HSE06-D3(BJ)//r2SCAN+rVV10 gives the reaction O-H* + Ti(NMe2)4 → O-Ti(NMe2)3* + HNMe2 (Ti(NMe2)4 = tetrakis(dimethylamido)titanium) at a full inhibitor layer of bis(dimethylamino)dimethylsilane (bound by SiMe2(NMe2)2 + H* → SiC4H12N* + C2H7N; 2.1 per nm²) on non-crystalline SiO2 with 4.1 surface OH groups per square nanometer (A = 1.45 nm² per cell) (remark: not checked against measurements; an unconfirmed saddle; one patch of a glass that a learned potential made; the slab has a lower form) an apparent activation energy relative to the separated reactants of -0.07 eV, an energy barrier with respect to the adsorbed state of 0.70 eV and a TS energy on the inhibited surface relative to that on the uninhibited surface, each at its best site of 1.27 eV.